{"formula": "Tl2MnSnTe4", "sg": "I-42m", "case": "-1% biaxial strain in the (001) plane", "xc": "r²SCAN", "largest local magnetic moment (spin contribution) [μB]": 4.371, "E(ε) − E(0) [meV atom⁻¹]": 1.015, "average of the two in-plane principal stresses (tension taken as positive) [GPa]": -0.447}
{"formula": "Ca2Au4GaGe3", "sg": "P-4m2", "case": "ε_[001] = -0.5%, uniaxial", "xc": "PBEsol", "density of states within about 0.2 eV of the Fermi energy [states/eV per atom]": 0.408, "E(ε) − E(0) [meV atom⁻¹]": 0.176, "applied uniaxial stress (σ > 0 for tension) [GPa]": -0.419}